## BaRhBiO6 (space group P312)
vdW-DF2 results
calculated largest energy gap near the Fermi level: 1.014 eV
calculated energy gap between occupied and unoccupied states: 0.000 eV